Calculated properties

We ran PBEsol + a wind-force scattering model on the exchange of a solute Ta atom with a neighboring Mo vacancy in molybdenum (Mo) (Im-3m) (2.73 Å jump with fractional vector 0.5, 0.5, 0.5) (remark: the same calculation in r2SCAN missed its lab check; its sign is often wrong in transition metals) and found that its wind effective valence times resistivity, K, with the current parallel to the atomic jump (negative sign for a wind force along the electron flow) is 83 μΩ cm.

When a pair made of zinc substituting for aluminum and a hydrogen interstitial defect (Zn(Al)–H(i)) in corundum (alumina) (charge 0, C1 symmetry) is calculated with HSE06 at r²SCAN's lattice, the H–O bond length at the defect is 0.987 Å and the H···O distance from the defect H atom to the nearest acceptor it points toward is 1.746 Å.

We ran PBEsol ΔSCF on r²SCAN+rVV10 geometries on an N atom (in C6H18N3Sn; bonded to 2 C and Sn, and to Rh of the surface; one of 2 alike) of reacted Sn(NMe2)4 (split into C6H18N3Sn (on Rh) and C2H6N (on Rh)) on clean Rh(111) surface (coverage 1.01 per nm²) (remark: its lab check passed, but had no case like this; other products may be lower) and found that its nitrogen 1s electron binding energy below the Fermi level after calibration against a single experimental peak is 398.51 eV.

When a Zn atom (bonded to 4 O at 1.92 to 2.08 Å) (the higher in coupling of 2 such) in amorphous multicomponent oxide with In, Ga and Zn cations in a mole ratio of 5:1:6 (defect-free, quenched sample 3) is calculated with DFT (r2SCAN) (remark: such values missed their lab check; a learned potential made the glass), the ⁶⁷Zn quadrupole coupling constant (C_Q) is 22.3 MHz and the asymmetry parameter η of the electric field gradient tensor is 0.76.

When the ReH + O⁺ dissociation channel of isolated Re(O)H⁺ is calculated with ωB97M-V//ωB97X-D3(BJ) (remark: not checked against measurements; includes a large, rough spin-orbit shift; a ground state's spin is unsure), the dissociation energy D_0 is 11.39 eV.

We ran r²SCAN+rVV10 on Sc-substituted GaN in the layered hexagonal phase, kept flat, with Sc at 8.33% cation-site occupancy (clamped to the wurtzite phase's (0001) plane at -1% biaxial strain, one quasi-random Ga44Sc4N48 cell) and found that its Q_Bader(Ga), mean is 1.69 e, its Q_Bader(Sc), mean is 1.89 e and its Q_Bader(N), mean is -1.71 e.

When the reaction Cl* + H* → HCl(g) (recombinative desorption) at neighbouring atoms of two dimers in one row (Si-Cl and Si-H) on otherwise clean Si(001)-2×1, with one Sb atom just under the site (2.36 nm² cell) is calculated with RPBE//r²SCAN+rVV10 (remark: r2SCAN+rVV10 missed its lab check on barriers; the saddle may be that of another motion), the reaction barrier is 2.27 eV, the reverse activation energy from the adsorbed products is 0.02 eV and the overall activation energy, largest rise from any state to a later one, with desorption included is 2.29 eV.

When the EI fragmentation TaCl4(NH2) + e⁻ → [NH2]⁺ + TaCl4 + 2e⁻ (gas phase) is calculated with PBE0-D3(BJ)//ωB97X-D3(BJ) (remark: not checked against measurements), the minimum energy thermochemically required for the reaction at 0 K is 14.68 eV.

We ran ωB97X-D3(BJ) on gaseous TiF4(NH3)⁺ (doublet, in loosely held pieces, cation of: amminetetrafluorotitanium) and found that its shortest d(Ti–F) is 1.723 Å and its Ti–N separation is 4.446 Å.

We ran HSE06 on r²SCAN geometries on an O atom (bonded to 3 In and 1 Zn at 2.10 to 2.26 Å) in amorphous multicomponent oxide with In, Ga and Zn cations in a mole ratio of 4:1:1 (defect-free, quenched sample 3) (remark: such values missed their lab check; a learned potential made the glass) and found that its oxygen-17 quadrupolar coupling C_Q is 2.62 MHz.

We ran DFT (r2SCAN) on platinum substituting for tantalum (Pt(Ta)) in tantalum disilicide (TaSi2) (P6_222) and found that its defect relaxation volume (243-site supercell) is -1.4 Å3, its separation between the defect atom and its nearest Si neighbour is 2.61 Å and its Bader charge of the Pt defect atom is -1.04 e.

We ran r²SCAN+rVV10 on Al-doped anatase TiO2 with 1 Al on the Ti sublattice and 1 H at interstitial sites per 8 f.u. (lowest arrangement found, stress-free, space group P1) (remark: not checked against measurements) and found that its O weight at the valence band maximum (VBM) is 0.98 and its CBM Ti fraction is 0.98.

When the gas-phase dissociation TaCl4(dmp)⁺ → TaCl4 + dmp⁺ (rearranged) (dmp: 3-dimethylaminopropyl) is calculated with ωB97M-V//ωB97X-D3(BJ) (remark: not checked against measurements; the ion is at best metastable), the dissociation energy D_0 is -0.12 eV.

We ran r²SCAN+rVV10 with PBEsol's Born charges and ε∞ on Ba-substituted perovskite SrTiO3 (1 Ba on Sr sites per 4 formula units) ((001) film at -1% biaxial strain, space group P4mm, pseudocubic axes a ≤ b, single domain at 0 K and fixed strain) (remark: this method missed its lab check; for one orientation of the dopants; the cell is polar, so this may be a frozen ferroelectric's response; r2SCAN+rVV10 missed a lab check of how strain shifts anatase's soft mode; omits the quantum motion that keeps real SrTiO3 non-polar) and found that its induced OOP polarization at 1 MV/cm (dielectrically softer sense) is 6.45 μC cm⁻² and its stored energy density at an out-of-plane field of 1 MV/cm in the softer direction is 3.57 J/cm³.

When Mo vacancy in Mo3Al (Pm-3n) is calculated with DFT (r2SCAN) (remark: this method missed its lab check on diffusion in compounds), the migration energy barrier is 1.51 eV and the diffusion activation energy Q, E_f + Em, stoichiometric composition at 300 °C is 4.78 eV.

We ran DFT (r2SCAN) on V_O with 2 added H near the a-Al2O3/a-SiO2 interface (2.1 Å into the amorphous Al2O3 from interface 1) (remark: one site in one model; not checked against measurements) and found that its binding energy of 2 H relative to free atoms (positive = bound), in charge state +1 before and after is 4.23 eV, its binding energy of 2 H relative to free atoms (positive = bound), in charge state 0 before and after is 5.87 eV and its binding energy of 2 H relative to free atoms (positive = bound), with the Fermi level at the conduction band minimum of amorphous Al2O3 is 5.87 eV.

When a two-atom system of uncharged B and Na in free space (lowest electronic state found, spin-unrestricted) is calculated with scalar-relativistic r²SCAN, the net number of unpaired electrons at 0.25 Å is 2, the net number of unpaired electrons at 0.3 Å is 4, the net number of unpaired electrons at 0.35 Å is 2, the net number of unpaired electrons at 0.4 Å is 2, the net number of unpaired electrons at 0.45 Å is 2 and the net number of unpaired electrons at 0.5 Å is 2.

When the reaction [C2H3O2]* + MoO2Cl2 → Cl* + [C2H3O2]MoO2Cl at a full inhibitor layer of acetic acid (bound by AcOH + OH* → C2H3O2* + H2O; 3.4 per nm²) on amorphous SiO2 with 4.1×10¹⁴ OH/cm² (1.45 nm² cell, gas at 10 Pa) is calculated with transition-state theory on HSE06-D3(BJ)//r²SCAN+rVV10 (remark: not checked against measurements; a higher saddle may lie on the way; an unconfirmed saddle; one patch of a glass that a learned potential made; the by-product is still bonded; the slab has a lower form; with estimated vibrations), the log10 of the net rate per site in s⁻¹ at 250 °C, ignoring competing reactions is -8.9, the log10 of the net rate per site in s⁻¹ at 400 °C, ignoring competing reactions is -7.1 and the log10 of the net rate per site in s⁻¹ at 550 °C, ignoring competing reactions is -5.9.

We ran r²SCAN+rVV10 on wurtzite AlN with Mg on 8.33% of the cation sites and Hf on 8.33% of the cation sites ((0001) film at -3% biaxial strain, one quasi-random Al40Mg4Hf4N48 cell) and found that its mean Born effective charge of N, ⊥ c is -2.58 e and its mean Z*33 of N (3 ∥ c) is -2.73 e.

We ran B2GP-PLYP-D3(BJ)//ωB97X-D3(BJ) on the polar dissociation of an isolated VO(NH2)2 molecule to V(NH2)2⁺ and O⁻ by electron impact (remark: not checked against measurements) and found that its minimum energy thermochemically required for the reaction at 0 K is 12.50 eV.

When Pd2B (Pnnm) (r2SCAN structure, axes c < a < b) is calculated with DFT (PBEsol), the G/A (ballistic) across (111) is 0.561 ×10¹⁵ S/m².

We ran DFT (r2SCAN) on an O vacancy with one H inside, in amorphous GaZnO (cation ratio Ga:Zn = 1:2) (charge -1, with H bonded to Ga at 1.68 Å, Zn at 1.71 Å, and 2.71 Å from the nearest O) (remark: a learned potential made the glass; this method's wavenumbers just missed their lab check) and found that its highest harmonic wavenumber of H is 1665 cm-1 and its Bader charge of the hydrogen atom is -0.46 e.

We ran DFT (r2SCAN) on the full 60° dislocation in zinc telluride (ZnTe) (F-43m) (Burgers vector 1/2⟨110⟩, line along ⟨110⟩, glide plane (111), core structure: glide set, with a 5/7 ring and a single period, dipole array with cores 21 Å apart) (remark: not checked against measurements) and found that its minimum relative change in atomic Voronoi volume at the Zn core, relative to bulk is -6.2 % and its upper limit of the per-atom Voronoi volume change with respect to the perfect crystal, Zn core is 14.1 %.

When gaseous ZrClBr2 (name: dibromochlorozirconium) is calculated with r²SCAN-D4//ωB97X-D3(BJ), the first vertical ionization energy is 7.85 eV.

When cleavage of hydrogen from surface-bound CH3CH, with CH3C and H both staying adsorbed, on tetragonal WSi2(112) terminated by silicon is calculated with harmonic transition-state theory on rev-vdW-DF2 (remark: this method missed its lab check on barriers; the surface itself rearranges), the log₁₀ of the forward rate constant kf (s⁻¹) at 200 °C is 6.5, the log₁₀ of the forward rate constant kf (s⁻¹) at 300 °C is 7.7 and the log₁₀ of the forward rate constant kf (s⁻¹) at 400 °C is 8.5.

When Mo(CO)6 adsorbed on a full inhibitor layer of isopropanol (bound by iPrOH → C3H7O* + ½ H2; 4.0 per nm²), less one molecule per cell, on clean W(110) surface (1.48 nm² cell, gas at 10 Pa) is calculated with transition-state theory on r²SCAN+rVV10 (remark: not checked against measurements; it binds more strongly between the inhibitors; with estimated vibrations), the log10(equilibrium coverage) of the molecularly adsorbed species at 250 °C, as a fraction of sites and with reactions neglected is -10.8.

When Nb- and N-doped o-Hf0.5Zr0.5O2 (Pca2₁), Nb on 12.5% of cation sites and N on 6.25% of anion sites (stress-free, one quasi-random Hf14Zr14Nb4O60N4 cell) is calculated with r²SCAN+rVV10, the ⟨ε^S⟩, static relative permittivity is 25.5, the static dielectric constant along the long a axis at fixed strain is 21.9, the constant-strain static dielectric constant, b-axis component is 27.1 and the static dielectric tensor component ε33 at fixed strain, with 3 along the polar axis c is 27.5.

We ran DD-RSH-CAM on barium substituting for silicon (Ba(Si)) in β-silicon carbide and found that its (2+/1+) charge transition level above the VBM is 0.97 eV, its (2+/1+) charge transition level below the CBM is 1.48 eV, its (1+/0) charge transition level above the VBM is 1.47 eV, its (1+/0) charge transition level below the CBM is 0.98 eV, its (0/1-) charge transition level above the VBM is 1.92 eV and its (0/1-) charge transition level below the CBM is 0.52 eV.

When an adlayer of acac on Si-terminated NiSi2(111) (1.15 nm² cell, acac: acetylacetonate) is calculated with RPBE//rev-vdW-DF2 (remark: not checked against measurements; the surface itself rearranges; a forced packing, past saturation), the average formation energy per adsorbate at a coverage of 6.1 nm⁻², relative to gas-phase CH4, H2O and H2 is 7.79 eV.

When Si–O bond cleavage in Si(OH)F2-OSiH3 (a cluster model of SiO2) by aqueous NH2OH attacking through its O atom (3 further explicit waters, etchant at 1 mol/L, an alternative to the lowest path found, associative path) is calculated with LC-ωPBE-D3(BJ)/SMD//B3LYP-D4 (remark: this method missed its lab check), the Gibbs free energy barrier at 25 °C (largest rise from the reactants or any preceding minimum) is 81.0 kJ/mol.

We ran LAK on r²SCAN geometries on an O atom (bonded to 3 In; 3.33 Å from the defect) at interstitial H (charge -1; as H on metal; nearest metals Zn at 1.7 Å, In at 1.9 Å, In at 3.0 Å, In at 3.3 Å and Ga at 3.4 Å) in amorphous multicomponent oxide with In, Ga and Zn cations in a mole ratio of 3:1:1 (remark: such values missed their lab check; a learned potential made the glass; usually not the lowest form at this charge) and found that its oxygen-17 quadrupolar coupling C_Q is 5.28 MHz.

We ran ωB97M-V//ωB97X-D3(BJ) on the gas-phase dissociative ionization e⁻ + SnH2(NMe3) → SnH2⁺ (as loosely held pieces) + NMe3 + 2 e⁻ (remark: not checked against measurements) and found that its minimum energy thermochemically required for the reaction at 0 K is 8.74 eV.